Calculated properties

Within r2SCAN molecular dynamics, one impact of a neutral 25 eV Ar atom on β-Si3N4(0001) with 6.0 NH2 and 6.0 NH per nm², after adding 5.3 HCl per nm² (normal incidence (θ = 0°), target point 0.1 Å from the highest Si atom, passing 1.22 Å from H 4.1 Å above the top and 0.33 Å from H 3.1 Å above the top, slab held at 0 K, depth below the uppermost host atom (negative values above it)) (remark: the total energy wasn't well conserved; one trajectory, not a mean) is found to have a PE gain (t = 1.2 fs) of -0.01 eV, a PE gain (t = 7.1 fs) of 0.03 eV, a PE gain (t = 13 fs) of 0.63 eV, a PE gain (t = 19 fs) of 3.34 eV, a PE gain (t = 24 fs) of 5.97 eV and a PE gain (t = 26.5 fs) of 5.72 eV.
The recoil ejection of SiF from the surface of α-cristobalite SiO2(101) with 4.9 single silanols per nm², then modified (added HF: 0.6 per nm²) (kick along the outward normal to the group SiF as a whole, which has 3 Si-O bonds to the surface and whose Si lies 3.13 Å below the highest atom, 1.63 nm² cell at 0 K, one trajectory after a recoil of 27.94 eV) was studied in r2SCAN molecular dynamics, where its PE gain (t = 52.11 fs) equals 18.79 eV, its PE gain (t = 64.11 fs) equals 19.51 eV, its PE gain (t = 79.04 fs) equals 21.61 eV, its PE gain (t = 93.93 fs) equals 23.13 eV and its PE gain (t = 111.93 fs) equals 21.22 eV.
Within r2SCAN molecular dynamics, the recoil ejection of HfS from the surface of reconstructed m-HfO2(001), clean until 0.9 O per nm² were replaced by S (outward-normal kick to the whole HfS group incl. shared ligands, 5 Hf-O and 2 S-Hf bonds to the surface, Hf 0.88 Å below the highest atom, 1.06 nm² cell, 0 K, one trajectory, 21.61 eV recoil) is found to have a PE gain (t = 118.75 fs) of 15.00 eV, a PE gain (t = 155.43 fs) of 16.22 eV, a PE gain (t = 198.06 fs) of 16.85 eV and a PE gain (t = 242.65 fs) of 16.89 eV.
Within r2SCAN molecular dynamics, one impact of a neutral 25 eV Ar atom on clean Si(100) (p(2×2), buckled dimers) (impact at θi = 75°, aimed 1.56 Å off the topmost Si and 1.55 Å off Si lying 0.7 Å below the top, slab held at 0 K, depths counted downward from the highest host atom, negative above it) (remark: one trajectory, not a mean) is found to have a PE gain (t = 36.7 fs) of 0.39 eV, a PE gain (t = 42.7 fs) of 1.41 eV, a PE gain (t = 52.7 fs) of 2.98 eV, a PE gain (t = 74.8 fs) of 0.88 eV, a PE gain (t = 108.2 fs) of 3.40 eV and a PE gain (t = 141.3 fs) of 2.38 eV.
One impact of a neutral 35 eV Ar atom on Si0.5Ge0.5(100)-(2×1), with one Cl on each dimer atom (incident along the normal, aimed at a point 0.1 Å from the middle of the widest gap between the top atoms, on a line that passes 1.85 Å from Ge 1.2 Å below the top and 0.23 Å from Ge 2.5 Å below the top, slab at 0 K, depths below the host's highest atom, negative above it) was studied in r2SCAN molecular dynamics (remark: one trajectory, not a mean), where its PE gain (t = 31.3 fs) equals 1.13 eV, its PE gain (t = 36.4 fs) equals 3.60 eV, its PE gain (t = 48.8 fs) equals 24.25 eV, its PE gain (t = 51.6 fs) equals 20.81 eV, its PE gain (t = 108.8 fs) equals 19.95 eV and its PE gain (t = 180.2 fs) equals 14.77 eV.